Relaxed structures from a DFT study of these cases:
- B on Si's site with added H near the interface of Si3N4 on Si(001)
- B on Si's site near the interface of Si3N4 on Si(001)

They can include metastable forms and reference structures, such as a clean host or a free molecule. Learned potentials proposed many of the starting structures, and made any amorphous part.

A periodic cell (BH19N72Si162), relaxed in HSE06:
254
Lattice="11.5491 0 0 0 11.5491 0 0.5542 0.4135 28.1478" pbc="T T T"
N 6.868 3.53 0.036
Si 6.558 8.941 0.031
N 11.412 5.006 0.105
N 6.546 10.628 0.116
H 0.097 5.977 0.264
N 4.045 3.943 0.464
N 4.154 0.216 0.569
Si 9.708 0.448 0.803
Si 9.927 4.545 0.981
Si 9.719 8.468 0.96
Si 2.49 3.463 1.145
Si 5.645 3.801 1.216
Si 2.547 11.519 1.236
Si 2.822 7.723 1.355
Si 5.641 11.406 1.409
Si 5.217 7.83 1.559
Si 9.962 2.359 2.223
Si 2.13 5.658 2.356
Si 9.775 6.383 2.373
Si 5.89 5.804 2.519
Si 9.635 10.197 2.487
Si 5.988 1.912 2.578
Si 2.169 9.641 2.591
Si 2.269 1.805 2.706
Si 5.72 9.676 2.937
Si 8.033 2.154 3.732
Si 0.184 6.049 3.71
Si 0.199 2.142 3.794
Si 7.881 6.046 3.78
Si 0.1 9.876 3.78
Si 3.97 5.768 3.897
Si 7.83 9.842 3.963
Si 4.145 1.926 4.062
Si 3.845 9.734 4.232
Si 0.178 4.102 5.12
Si 7.929 4.073 5.126
Si 0.162 0.219 5.205
Si 7.895 0.265 5.237
Si 0.163 7.917 5.158
Si 4.046 3.923 5.311
Si 3.95 7.696 5.328
Si 7.858 7.879 5.256
Si 4.005 0.121 5.506
Si 9.825 4.052 6.533
Si 9.808 0.176 6.619
Si 2.061 4.025 6.572
Si 6.019 4.025 6.571
Si 2.019 7.839 6.625
Si 5.932 7.831 6.611
Si 9.808 7.848 6.584
Si 2.01 0.198 6.7
Si 6.013 0.182 6.697
Si 9.808 2.148 7.937
Si 2.037 2.15 7.999
Si 5.974 2.143 7.993
Si 2.051 5.923 7.973
Si 5.966 5.923 7.973
Si 9.808 5.93 7.972
Si 5.97 9.749 7.985
Si 2.063 9.761 7.985
Si 9.803 9.766 7.977
Si 4.005 2.149 9.31
Si 7.902 2.148 9.335
Si 4.005 5.945 9.298
Si 7.872 5.926 9.346
Si 4.016 9.766 9.313
Si 11.686 2.149 9.367
Si 11.719 5.912 9.369
Si 7.874 9.739 9.363
Si 11.719 9.745 9.374
Si 4.013 0.174 10.603
Si 7.875 0.188 10.626
Si 11.722 0.181 10.649
Si 3.995 4.064 10.7
Si 4.01 7.837 10.706
Si 7.852 4.044 10.763
Si 11.733 4.04 10.787
Si 7.863 7.811 10.756
Si 11.725 7.81 10.762
Si 5.931 0.239 11.948
Si 2.112 0.22 11.98
Si 9.793 11.677 11.973
Si 5.877 4.025 12.105
Si 9.792 4.063 12.106
Si 2.12 7.823 12.135
Si 5.907 7.82 12.116
Si 9.791 7.782 12.119
Si 2.138 4.023 12.153
Si 9.802 2.056 13.284
Si 2.075 9.856 13.328
Si 5.965 9.871 13.277
Si 5.709 2.079 13.425
Si 9.79 9.762 13.356
Si 2.309 2.06 13.457
Si 2.133 5.916 13.611
Si 5.875 5.898 13.573
Si 9.795 5.915 13.604
Si 7.798 2.01 14.505
Si 11.777 2.01 14.571
Si 4.04 10.088 14.572
B 4.019 1.996 14.65
Si 7.854 9.749 14.676
Si 11.706 9.788 14.708
Si 7.804 5.852 14.934
Si 11.756 5.928 14.996
Si 4.017 5.991 15.124
H 3.99 3.167 15.267
Si 7.847 11.731 15.923
Si 4.003 0.462 16.014
Si 4.11 8.275 15.96
Si 11.64 11.733 16.018
Si 7.866 3.729 16.058
Si 11.708 3.777 16.076
Si 7.764 7.884 16.15
Si 11.832 7.992 16.241
Si 3.991 3.98 16.814
H 9.612 9.819 17.128
Si 9.684 0.677 17.277
Si 9.793 3.141 17.28
Si 9.738 8.328 17.303
Si 5.992 11.74 17.34
Si 2.009 0.266 17.365
Si 5.888 8.561 17.447
Si 2.351 8.703 17.381
Si 6.208 3.205 17.653
Si 1.762 3.3 17.737
N 6.022 10.172 18.14
N 2.132 10.273 18.234
N 6.284 1.56 18.45
N 1.62 1.649 18.474
N 2.764 7.436 18.519
N 5.635 7.405 18.723
H 6.398 6.75 18.847
N 9.805 3.996 18.866
N 6.662 4.337 18.939
N 1.319 4.531 18.93
H 11.579 7.202 18.873
H 6.748 10.154 18.863
N 4.013 5.082 19.357
Si 4.168 6.839 19.379
N 11.151 9.892 19.42
Si 9.945 11.155 19.388
Si 1.353 7.345 19.512
Si 9.839 8.719 19.611
Si 8.234 4.071 19.671
Si 11.322 4.248 19.756
Si 1.264 10.163 19.764
Si 0.789 1.369 20.041
N 8.776 10.079 20.121
N 10.685 0.867 20.22
Si 6.424 1.696 20.209
Si 5.372 4.296 20.166
Si 2.46 4.9 20.239
H 10.064 1.641 20.422
N 1.649 8.74 20.52
N 7.828 2.631 20.612
N 0.51 2.929 20.65
N 5.108 2.707 20.69
N 1.738 6.339 20.79
N 1.611 11.542 20.79
H 4.017 10.263 20.87
N 9.311 7.766 20.983
H 6.155 8.698 21.012
N 8.399 5.055 21.084
N 4.145 7.152 21.154
N 10.952 5.064 21.266
N 6.004 0.573 21.499
Si 2.575 7.724 21.508
N 5.774 5.112 21.627
H 6.522 5.788 21.567
Si 8.371 9.225 21.594
Si 9.603 6.157 21.683
N 6.643 9.239 21.722
N 3.099 4.381 21.779
N 4.005 10.409 21.879
Si 11.255 3.487 22.038
Si 8.314 3.593 21.99
Si 4.896 1.797 22.15
Si 4.284 5.702 22.194
Si 2.664 11.481 22.217
N 3.181 1.583 22.348
Si 5.717 10.584 22.286
N 9.792 2.771 22.37
H 11.6 8.746 22.475
Si 2.514 3.113 22.814
H 11.026 11.573 22.804
N 11.314 7.956 23.04
N 2.416 8.082 23.095
N 0.833 3.052 23.206
N 8.982 9.543 23.225
N 9.289 6.422 23.415
N 8.01 3.809 23.698
N 5.448 2.027 23.81
Si 9.826 8.086 23.822
N 2.1 10.848 23.788
N 10.896 11.533 23.812
N 8.233 0.946 23.863
Si 9.119 2.413 23.897
N 4.229 5.942 23.899
Si 1.116 7.429 23.925
N 6.068 10.82 23.996
N 1.376 5.79 24.092
H 4.433 7.929 24.235
Si 9.236 11.08 24.181
Si 2.67 9.258 24.295
Si 6.597 0.878 24.443
N 3.094 3.526 24.354
H 0.619 5.277 24.534
Si 8.4 5.324 24.476
Si 2.841 5.197 24.741
N 4.303 8.833 24.676
Si 12.002 2.752 24.832
Si 0.807 11.547 24.767
N 7.047 6.288 24.886
Si 5.497 5.636 25.012
N 10.295 2.526 25.058
Si 4.47 2.786 25.061
N 1.408 8.447 25.306
Si 5.565 9.769 25.28
N 1.305 1.49 25.526
N 10.104 8.404 25.544
N 5.234 4.136 25.781
N 11.959 4.088 25.899
N 8.809 10.832 25.853
N 9.123 4.886 26.009
N 11.9 10.722 26.14
N 6.58 1.001 26.185
Si 10.318 3.727 26.246
Si 11.666 9.047 26.247
N 3.932 1.722 26.307
N 6.986 8.833 26.277
Si 6.773 7.067 26.44
Si 8.823 9.222 26.35
N 2.822 5.33 26.481
N 4.757 10.571 26.516
N 5.195 6.512 26.556
Si 2.316 1.713 26.939
Si 5.043 0.624 26.998
H 4.041 10.031 26.98
Si 8.001 11.93 27.033
Si 4.447 5.055 27.066
Si 1.428 4.567 27.16
H 10.261 3.24 27.626
Si 8.588 5.08 27.679
N 7.791 6.579 27.688
Si 11.997 11.077 27.82
N 9.032 1.315 27.905
N 2.075 3.178 27.936
N 11.598 9.255 28.013
N 2.035 11.884 27.995
H 7.761 2.977 28.131
H 8.383 7.311 28.067
H 2.995 8.319 28.073
N 8.842 8.994 28.057

A periodic cell (BH19N72Si162, charge -1, net moment 1 μB), relaxed in HSE06:
254
Lattice="11.5491 0 0 0 11.5491 0 0.5542 0.4135 28.1478" pbc="T T T"
N 6.868 3.533 0.036
Si 6.564 8.941 0.038
N 11.415 5.007 0.103
N 6.554 10.629 0.12
H 0.106 5.975 0.269
N 4.048 3.946 0.463
N 4.16 0.216 0.57
Si 9.712 0.451 0.802
Si 9.932 4.548 0.986
Si 9.725 8.468 0.964
Si 2.494 3.469 1.146
Si 5.647 3.805 1.218
Si 2.552 11.523 1.241
Si 2.826 7.732 1.354
Si 5.647 11.41 1.412
Si 5.219 7.835 1.562
Si 9.966 2.364 2.223
Si 2.134 5.668 2.354
Si 9.78 6.389 2.374
Si 5.892 5.81 2.52
Si 9.638 10.203 2.483
Si 5.99 1.919 2.578
Si 2.173 9.648 2.593
Si 2.273 1.813 2.706
Si 5.723 9.682 2.938
Si 8.033 2.168 3.728
Si 0.19 6.061 3.708
Si 0.205 2.157 3.79
Si 7.883 6.057 3.778
Si 0.103 9.89 3.778
Si 3.972 5.779 3.898
Si 7.834 9.855 3.961
Si 4.148 1.939 4.063
Si 3.848 9.745 4.234
Si 0.183 4.116 5.118
Si 7.932 4.086 5.124
Si 0.167 0.237 5.198
Si 7.894 0.281 5.229
Si 0.167 7.931 5.154
Si 4.048 3.936 5.313
Si 3.952 7.708 5.33
Si 7.86 7.892 5.252
Si 4.007 0.135 5.506
Si 9.829 4.072 6.528
Si 9.809 0.202 6.602
Si 2.062 4.041 6.574
Si 6.022 4.041 6.571
Si 5.936 7.847 6.61
Si 2.02 7.854 6.625
Si 9.811 7.864 6.575
Si 2.011 0.215 6.697
Si 6.016 0.199 6.693
Si 9.809 2.168 7.93
Si 9.805 9.796 7.946
Si 2.037 2.165 7.999
Si 5.976 2.159 7.992
Si 2.051 5.941 7.974
Si 5.968 5.94 7.973
Si 9.81 5.951 7.966
Si 2.062 9.78 7.982
Si 5.974 9.768 7.981
Si 4.006 2.166 9.308
Si 7.907 2.171 9.332
Si 7.878 5.95 9.342
Si 4.007 5.964 9.298
Si 4.017 9.785 9.306
Si 7.893 9.766 9.34
Si 11.683 2.173 9.363
Si 11.715 5.937 9.367
Si 11.703 9.775 9.353
Si 4.012 0.19 10.6
Si 7.883 0.206 10.616
Si 11.715 0.201 10.64
Si 3.996 4.081 10.698
Si 7.875 7.849 10.733
Si 11.714 7.85 10.742
Si 4.011 7.861 10.701
Si 7.851 4.067 10.761
Si 11.734 4.064 10.785
Si 5.942 0.262 11.933
Si 2.102 0.25 11.97
Si 9.793 11.7 11.977
Si 2.135 4.053 12.148
Si 5.88 4.052 12.102
Si 9.792 4.077 12.106
Si 9.79 7.793 12.116
Si 2.1 7.858 12.107
Si 5.927 7.854 12.088
Si 9.8 2.078 13.303
Si 2.085 9.887 13.319
Si 5.954 9.899 13.269
Si 2.331 2.081 13.445
Si 5.692 2.091 13.407
Si 9.789 9.776 13.351
Si 5.852 5.957 13.531
Si 9.792 5.921 13.613
Si 2.152 5.974 13.568
Si 7.778 2.026 14.505
Si 11.794 2.027 14.569
B 4.024 2.09 14.636
Si 4.039 10.166 14.588
Si 7.849 9.764 14.666
Si 11.71 9.8 14.698
Si 7.773 5.851 14.915
Si 11.781 5.924 14.978
Si 4.014 6.044 15.061
H 4.027 3.186 15.187
Si 4.098 8.304 15.889
Si 7.84 11.742 15.924
Si 4.003 0.553 16.002
Si 11.646 11.742 16.011
Si 7.802 3.731 16.082
Si 11.751 3.778 16.101
Si 7.754 7.885 16.129
Si 11.832 7.99 16.224
H 9.606 9.816 17.143
Si 9.686 0.687 17.271
Si 9.782 3.156 17.267
Si 9.731 8.321 17.285
Si 5.983 11.742 17.343
Si 2.011 0.266 17.365
Si 3.976 4.249 17.427
Si 5.861 8.562 17.403
Si 2.358 8.699 17.352
Si 6.143 3.185 17.716
Si 1.798 3.27 17.799
N 6.002 10.16 18.125
N 2.137 10.263 18.229
N 6.328 1.518 18.492
N 1.569 1.608 18.506
N 2.761 7.422 18.507
N 5.625 7.396 18.692
H 6.391 6.743 18.808
H 6.743 10.134 18.831
N 9.798 3.982 18.883
H 11.572 7.195 18.869
N 6.686 4.33 18.983
N 1.285 4.523 18.968
N 4.008 5.039 19.315
Si 4.165 6.845 19.355
N 11.147 9.883 19.421
Si 9.937 11.146 19.382
Si 1.349 7.338 19.498
Si 9.839 8.704 19.598
Si 8.245 4.055 19.698
Si 1.264 10.155 19.749
Si 11.302 4.226 19.775
Si 0.757 1.339 20.058
N 8.77 10.057 20.113
Si 6.445 1.665 20.228
Si 5.4 4.263 20.185
N 10.656 0.831 20.274
Si 2.417 4.89 20.259
H 10.034 1.607 20.468
N 1.651 8.732 20.509
N 7.836 2.616 20.651
N 5.122 2.684 20.711
N 0.491 2.902 20.67
N 1.728 6.341 20.793
N 1.6 11.519 20.806
H 4.026 10.257 20.87
N 9.32 7.754 20.99
H 6.174 8.712 20.987
N 8.401 5.043 21.115
N 4.134 7.118 21.13
N 10.952 5.05 21.289
N 6.013 0.553 21.524
Si 2.571 7.721 21.497
N 5.764 5.108 21.631
H 6.517 5.779 21.563
Si 8.379 9.213 21.589
Si 9.607 6.147 21.697
N 6.648 9.22 21.73
N 3.096 4.372 21.776
N 4.008 10.393 21.881
Si 8.318 3.582 22.016
Si 11.254 3.474 22.055
Si 4.902 1.775 22.162
Si 4.276 5.693 22.194
Si 2.662 11.465 22.213
Si 5.722 10.565 22.295
N 3.186 1.566 22.357
N 9.795 2.765 22.405
H 11.601 8.73 22.459
Si 2.516 3.096 22.816
H 11.027 11.581 22.807
N 11.32 7.954 23.044
N 2.427 8.075 23.09
N 0.839 3.043 23.22
N 8.986 9.537 23.228
N 9.298 6.417 23.43
N 8.008 3.801 23.726
N 5.453 2.015 23.82
Si 9.832 8.082 23.825
N 2.107 10.838 23.794
N 10.902 11.529 23.816
N 8.236 0.937 23.875
Si 9.119 2.406 23.923
N 4.232 5.939 23.898
Si 1.124 7.424 23.92
N 6.072 10.805 24.006
N 1.383 5.783 24.088
H 4.437 7.919 24.244
Si 9.243 11.072 24.183
Si 2.677 9.25 24.295
Si 6.6 0.865 24.448
N 3.105 3.521 24.35
H 0.623 5.27 24.523
Si 8.408 5.321 24.489
Si 2.845 5.189 24.74
N 4.306 8.824 24.683
Si 12.002 2.743 24.842
Si 0.815 11.541 24.768
N 7.052 6.285 24.893
Si 5.501 5.633 25.012
N 10.297 2.514 25.083
Si 4.477 2.781 25.064
N 1.415 8.437 25.305
Si 5.569 9.76 25.289
N 1.313 1.484 25.531
N 10.111 8.401 25.547
N 5.237 4.134 25.781
N 11.963 4.086 25.901
N 8.816 10.827 25.858
N 9.132 4.886 26.021
N 11.911 10.715 26.141
N 6.583 0.994 26.189
Si 11.674 9.041 26.248
N 3.938 1.72 26.311
Si 10.325 3.725 26.26
N 6.989 8.829 26.282
Si 6.775 7.065 26.444
Si 8.829 9.217 26.354
N 2.825 5.327 26.479
N 4.759 10.566 26.523
N 5.197 6.511 26.555
Si 2.321 1.711 26.943
Si 5.047 0.619 27.002
H 4.043 10.027 26.989
Si 8.008 11.927 27.035
Si 4.449 5.055 27.065
Si 1.432 4.566 27.162
H 10.281 3.248 27.643
Si 8.592 5.081 27.688
N 7.793 6.578 27.693
Si 12.002 11.076 27.821
N 9.038 1.318 27.901
N 2.08 3.178 27.935
N 11.604 9.252 28.014
N 2.041 11.884 27.998
H 7.761 2.98 28.133
H 8.382 7.312 28.074
H 3.002 8.331 28.071
N 8.846 8.991 28.06

A periodic cell (BH19N72Si162, charge -1, net moment 1 μB), relaxed in HSE06:
254
Lattice="11.5491 0 0 0 11.5491 0 0.5542 0.4135 28.1478" pbc="T T T"
N 6.871 3.533 0.027
Si 6.564 8.947 0.032
N 11.412 5.016 0.11
N 6.553 10.632 0.122
H 0.09 5.989 0.268
N 4.047 3.943 0.459
N 4.156 0.217 0.575
Si 9.71 0.451 0.801
Si 9.929 4.549 0.984
Si 9.725 8.47 0.956
Si 2.495 3.464 1.14
Si 5.646 3.795 1.205
Si 2.549 11.516 1.237
Si 2.826 7.718 1.333
Si 5.643 11.402 1.412
Si 5.217 7.826 1.545
Si 9.968 2.358 2.213
Si 2.135 5.652 2.331
Si 9.778 6.386 2.366
Si 5.888 5.797 2.497
Si 9.637 10.193 2.481
Si 5.991 1.907 2.563
Si 2.171 9.628 2.579
Si 2.276 1.802 2.694
Si 5.72 9.664 2.931
Si 8.034 2.142 3.707
Si 0.195 6.033 3.681
Si 0.207 2.131 3.771
Si 7.876 6.029 3.75
Si 0.102 9.856 3.768
Si 3.971 5.752 3.875
Si 4.151 1.911 4.048
Si 7.833 9.821 3.952
Si 3.844 9.712 4.224
Si 0.19 4.088 5.087
Si 7.926 4.058 5.092
Si 0.172 7.884 5.132
Si 0.17 0.209 5.175
Si 7.894 0.254 5.206
Si 7.856 7.845 5.23
Si 4.049 3.907 5.288
Si 3.951 7.668 5.312
Si 4.007 0.105 5.488
Si 2.063 4 6.546
Si 6.023 4 6.543
Si 9.829 4.03 6.475
Si 9.813 7.782 6.539
Si 9.812 0.167 6.571
Si 2.02 7.802 6.606
Si 5.936 7.794 6.59
Si 2.01 0.178 6.674
Si 6.019 0.161 6.67
Si 9.811 2.148 7.885
Si 9.814 5.864 7.948
Si 2.061 9.733 7.944
Si 5.98 9.72 7.943
Si 9.808 9.726 7.862
Si 2.037 2.127 7.974
Si 5.979 2.12 7.967
Si 2.05 5.884 7.958
Si 5.973 5.884 7.955
Si 4.008 2.11 9.28
Si 7.919 2.138 9.293
Si 11.674 2.143 9.324
Si 4.01 5.892 9.276
Si 7.881 5.854 9.327
Si 4.019 9.731 9.259
Si 7.922 9.696 9.265
Si 11.679 9.703 9.278
Si 11.719 5.844 9.356
Si 7.944 11.691 10.507
Si 11.656 11.687 10.526
Si 4.014 7.801 10.646
Si 4.015 11.675 10.555
Si 4 4.01 10.69
Si 7.919 7.783 10.657
Si 11.683 7.786 10.672
Si 0.213 3.984 10.818
Si 7.831 3.986 10.792
Si 2.022 11.695 11.818
Si 6.023 11.705 11.789
Si 9.796 11.66 11.94
Si 2.07 7.785 12.005
Si 5.972 7.772 11.971
Si 9.795 4.026 12.111
Si 9.794 7.753 12.094
Si 2.196 3.921 12.203
Si 5.829 3.916 12.158
Si 6.012 9.8 13.124
Si 2.034 9.805 13.183
Si 9.804 2.024 13.299
Si 9.79 9.747 13.323
Si 2.328 1.827 13.41
Si 5.697 1.839 13.381
Si 2.114 5.95 13.516
Si 5.91 5.931 13.472
Si 9.801 5.888 13.603
Si 4.042 10.491 14.168
B 4.023 1.023 14.339
Si 7.776 1.976 14.51
Si 11.804 1.978 14.572
Si 7.84 9.75 14.626
Si 4.03 6.597 14.748
Si 11.721 9.776 14.656
Si 7.787 5.843 14.922
Si 11.786 5.909 14.987
Si 4.104 8.79 15.81
H 3.968 4.117 15.868
Si 7.824 11.71 15.935
Si 11.643 11.705 16.006
Si 7.828 3.71 16.072
Si 11.772 3.753 16.101
Si 7.754 7.9 16.112
Si 11.845 7.997 16.21
Si 3.99 1.009 16.357
Si 3.986 3.221 17.07
H 9.618 9.817 17.124
Si 9.687 0.67 17.273
Si 9.801 3.153 17.277
Si 9.738 8.323 17.281
Si 1.964 0.299 17.424
Si 5.87 8.639 17.387
Si 2.359 8.775 17.354
Si 6.007 11.772 17.427
Si 6.239 3.161 17.769
Si 1.756 3.241 17.863
N 6.032 10.187 18.189
N 2.099 10.301 18.265
N 2.779 7.491 18.479
N 6.459 1.52 18.555
N 1.445 1.601 18.551
H 6.309 6.681 18.578
N 5.604 7.411 18.597
N 9.809 4.005 18.883
H 11.602 7.234 18.863
H 6.759 10.144 18.909
N 6.698 4.358 18.994
N 1.316 4.523 18.998
N 4.035 5.143 19.448
Si 4.175 6.876 19.355
N 11.122 9.911 19.45
Si 9.903 11.164 19.409
Si 1.38 7.386 19.493
Si 9.822 8.723 19.602
Si 8.258 4.089 19.72
Si 11.318 4.252 19.794
Si 1.237 10.187 19.786
Si 0.68 1.348 20.117
N 8.73 10.065 20.102
Si 5.388 4.326 20.195
N 10.583 0.835 20.345
Si 6.479 1.705 20.281
Si 2.484 4.938 20.257
N 1.655 8.77 20.523
H 9.962 1.607 20.559
N 5.137 2.722 20.715
N 7.855 2.661 20.691
N 0.446 2.916 20.694
N 1.768 6.387 20.779
N 1.557 11.547 20.85
H 4.011 10.281 20.886
N 9.312 7.783 20.997
N 8.415 5.085 21.127
H 6.118 8.672 21.087
N 4.179 7.221 21.152
N 10.968 5.096 21.297
Si 2.599 7.768 21.5
N 6.016 0.588 21.551
H 6.533 5.811 21.604
Si 8.357 9.231 21.592
N 5.788 5.131 21.674
Si 9.619 6.184 21.707
N 3.089 4.413 21.809
N 6.631 9.246 21.753
N 3.998 10.437 21.894
Si 8.313 3.639 22.046
Si 11.249 3.522 22.079
Si 4.894 1.816 22.169
Si 4.29 5.744 22.192
Si 2.651 11.503 22.233
Si 5.711 10.597 22.31
N 3.178 1.604 22.364
N 9.79 2.828 22.44
H 11.599 8.741 22.44
Si 2.512 3.137 22.831
H 11.021 11.6 22.811
N 11.315 7.977 23.039
N 2.42 8.104 23.095
N 0.834 3.072 23.234
N 8.98 9.566 23.226
N 9.295 6.447 23.439
N 5.444 2.044 23.831
N 7.992 3.836 23.754
Si 9.829 8.113 23.823
N 2.104 10.866 23.811
N 10.895 11.553 23.821
N 8.23 0.969 23.885
Si 9.108 2.441 23.944
N 4.229 5.973 23.909
Si 1.119 7.448 23.917
N 6.064 10.834 24.02
N 1.376 5.81 24.1
Si 9.235 11.1 24.184
H 4.429 7.938 24.251
Si 2.672 9.274 24.301
N 3.095 3.547 24.372
Si 6.592 0.894 24.456
H 0.62 5.299 24.543
Si 8.406 5.354 24.502
Si 2.844 5.22 24.744
N 4.302 8.845 24.689
Si 0.805 11.561 24.775
Si 11.996 2.763 24.851
N 7.049 6.313 24.905
Si 5.498 5.658 25.016
N 10.291 2.532 25.102
Si 4.471 2.807 25.074
N 1.409 8.459 25.305
Si 5.563 9.78 25.294
N 1.303 1.502 25.54
N 10.108 8.422 25.545
N 5.236 4.158 25.788
N 11.961 4.106 25.908
N 8.808 10.845 25.858
N 9.138 4.918 26.031
N 11.895 10.733 26.145
N 6.578 1.015 26.2
Si 11.669 9.057 26.246
N 3.934 1.738 26.32
Si 10.325 3.75 26.269
N 6.988 8.845 26.288
Si 8.826 9.235 26.351
N 2.822 5.35 26.489
Si 6.771 7.082 26.456
N 4.756 10.581 26.531
N 5.193 6.532 26.569
Si 2.316 1.723 26.945
Si 5.042 0.636 27.006
H 4.039 10.044 26.994
Si 8.001 11.939 27.038
Si 4.447 5.073 27.069
Si 1.432 4.582 27.166
H 10.274 3.265 27.65
Si 8.588 5.094 27.693
N 7.785 6.589 27.708
Si 11.999 11.083 27.823
N 9.033 1.325 27.909
N 2.073 3.187 27.937
N 11.607 9.258 28.013
N 2.037 11.89 27.997
H 7.77 2.982 28.12
H 8.385 7.32 28.078
H 2.999 8.318 28.052
N 8.848 9 28.057
